Calculated properties

Crystal	Symmetry	Case	Method	Result
monoclinic RhScP	P21/m	-	r²SCAN	bare Drude plasma energy 2.78 eV; minimum Drude plasma frequency over polarization directions 1.53 eV; lowest plasmon frequency 19.64 eV; solar energy absorption of an opaque layer 51 %; VLT (10 nm film) 23 %; width of the photon-energy range with hyperbolic dispersion 0.00 eV
rhombohedral Ge4P3	R-3m	-	r2SCAN+rVV10	optical dielectric constant (real part, 633 nm) -16; Im(ε) at 633 nm 63
tetragonal Ce5Si3	I4/mcm	-	r²SCAN	worst-axis ρ_0λ 40.1 ×10⁻¹⁶ Ω m²; transport spin polarization -41 %
tetragonal Ga4InPd3La2	P-4m2	-	r²SCAN	interband contribution to ε_2 at 3 eV 8.8; interband contribution to ε_2 at 5 eV 7.1
cubic Ni4AgSe8	F-43m	-	r²SCAN	average net Bader charge per Ag atom 0.30 e; average net Bader charge per Ni atom 0.52 e; average net Bader charge per Se atom -0.30 e
triclinic MnPO3F·2H2O	P-1	-	r2SCAN+U+rVV10	ratio of bulk modulus to shear modulus 2.01; P-wave velocity V_P 5.19 km/s; shear sound velocity 2.84 km/s; average sound speed v_avg 3.17 km/s; T_D 449 K; κ_min 1.4 W/(m·K)
BaCa2ZnSe4	Cmcm	-	HSE06	computed electronic band gap 2.58 eV
PtAgZn2	Fm-3m	-	r²SCAN	shear elastic modulus 32.6 GPa; Young's modulus 91.1 GPa; ν 0.40; density 12.2 g/cm³; bulk modulus (K) 150 GPa; A^U 9.5
monoclinic Sn3Te2Se	C2/c	-	r2SCAN+rVV10	heat of formation -0.32 eV/atom
orthorhombic Ga7Cu5La	Imm2	-	r²SCAN	interband contribution to ε_2 at 0.5 eV 100; interband contribution to ε_2 at 0.75 eV 48; interband contribution to ε_2 at 1 eV 40; interband contribution to ε_2 at 1.25 eV 40; interband contribution to ε_2 at 1.5 eV 41; interband contribution to ε_2 at 2 eV 35
La2Pd6Ga	P-3m1	-	r²SCAN	principal EFG component V_zz at the La site -3.95 ×10²¹ V/m²; (V_xx − V_yy)/V_zz at the La site 0.00; magnitude of the La quadrupole coupling constant 19.7 MHz; highest-frequency La NQR line 4.22 MHz; principal EFG component V_zz at the Pd site -12.0 ×10²¹ V/m²; (V_xx − V_yy)/V_zz at the Pd site 0.66
LaPdAl3	I-4m2	-	r²SCAN	closest Al–Al contact distance 2.58 Å; Pd–Al nearest-neighbor distance 2.58 Å; La–Al nearest-neighbor distance 3.32 Å
monoclinic MnGe2F6	C2/c	-	r2SCAN+U+rVV10	heat of formation -2.39 eV/atom
YSeF	P-6m2	-	r2SCAN + SOC	spin-orbit split-off energy 0.40 eV; VB spin splitting 0.00 meV; conduction band spin-splitting energy 0.00 meV
hexagonal YBr2F	P63/mmc	-	r2SCAN+rVV10	m_e* (DOS) 1.6 m0; N_c at 300 K 5.2e+19 per cm³; gap to the next-higher conduction band 0.00 eV; effective hole mass 1.2 m0; hole density-of-states effective mass 1.9 m0; effective density of states for holes at T = 300 K 6.7e+19 per cm³
AuBe5-type Ni5Zr	F-43m	-	r2SCAN + SOC	spin-only magnetisation 0.24 T
Ca5Sn3	I4/mcm	119Sn Mössbauer spectrum	r²SCAN	mean isomer shift δ with respect to CaSnO3 or SnO2 1.85 mm/s
orthorhombic Ir5RuCr2	Amm2	-	r²SCAN	computed band gap including spin-orbit coupling 0.00 eV
ZnTiWO6	P-31c	-	r²SCAN	in-plane (ab) electron effective mass 1.5 m0; conduction-band effective mass along c 2.6 m0
orthorhombic Rh3CoV2	Cmmm	-	r²SCAN	principal EFG component V_zz at the V site -0.43 ×10²¹ V/m²; (V_xx − V_yy)/V_zz at the V site 0.86; magnitude of the V quadrupole coupling constant 0.537 MHz; highest-frequency V NQR line 0.106 MHz; principal EFG component V_zz at the Co site 2.86 ×10²¹ V/m²; (V_xx − V_yy)/V_zz at the Co site 0.50
C9H7BN10	P-1	-	r2SCAN+rVV10	hole effective mass m_h* at 13° to the [1−10] axis 9.9 m0; hole effective mass m_h* at 9° to the [110] axis 14 m0; hole effective mass at 13° from the c* axis 27 m0
RbBaMnS4	P21/m	-	r2SCAN+rVV10 shifted to the HSE06 gap	computed E_onset − E_g 0.18 eV; direct absorption onset at α = 10 μm⁻¹ 1.66 eV; α at 589 nm (direct transitions only) 16 per μm; ideal solar cell efficiency for a 0.5 μm thick absorber with direct absorption only 29.3 %
MgCu2P4	Fddd	-	r2SCAN shifted to the HSE06 gap	computed E_onset − E_g 0.39 eV; direct absorption onset at α = 10 μm⁻¹ 2.12 eV; α at 589 nm (direct transitions only) 9.6 per μm; ideal solar cell efficiency for a 0.5 μm thick absorber with direct absorption only 15.2 %
tetragonal CdSm2Ge2	P4/mbm	-	r²SCAN	Ge 4p electron count per atom (filled states) 3.1; mean energy of the filled germanium 4p states measured from the Fermi level -2.59 eV
monoclinic PaLiICl4	C2/m	-	r2SCAN+rVV10	magnetic moment per atom 0.00 μB per atom
ZrNb5Ru6	P2/m	-	r²SCAN	worst-axis ρ_0λ 19.9 ×10⁻¹⁶ Ω m²
Heusler Ir2MnAl	Fm-3m	-	r²SCAN	volume-normalized absorption cross section of a small nanosphere in water (400–700 nm) 11 μm²/μm³; volume-normalized absorption cross section of a small nanosphere in water (700–1350 nm) 5.8 μm²/μm³
Ag2CrO5	C2/c	-	r2SCAN shifted to the HSE06 gap	RI at 589 nm (almost normal to the bc plane) 2.64; n_b(589 nm) 2.68; 589 nm refractive index for polarization 6° off the c-axis 2.80
rhombohedral YAgSe2O8	R-3	-	r²SCAN	11 component of the elastic stiffness tensor in Voigt notation 60.7 GPa; 12 component of the elastic stiffness tensor in Voigt notation 40.8 GPa; 13 component of the elastic stiffness tensor in Voigt notation 25.4 GPa; 33 component of the elastic stiffness tensor in Voigt notation 47.4 GPa; 44 component of the elastic stiffness tensor in Voigt notation 21.8 GPa; 14 component of the elastic stiffness tensor in Voigt notation 2.2 GPa
tetragonal NpLaLi2F8	I-4	-	r²SCAN	E_above_hull 49 meV/atom; cohesive energy per atom 5.46 eV/atom; density 5.53 g/cm³; formation energy with SOC -3.896 eV/atom
hexagonal CmBr2	P63/mmc	-	r2SCAN+rVV10 shifted to the HSE06 gap	n(0) 2.30; high-frequency dielectric constant 5.29; RI at 589 nm 2.49; birefringence in the long-wavelength limit 0.311; birefringence Δn at 589 nm 0.494; direct absorption onset at α = 1 μm⁻¹ 2.32 eV
rhombohedral CuAg3Sb3Se8	R-3m	-	r²SCAN	mean Ag Bader volume 19.0 Å^3; mean Cu Bader volume 12.3 Å^3; mean Sb Bader volume 21.5 Å^3; mean Se Bader volume 27.5 Å^3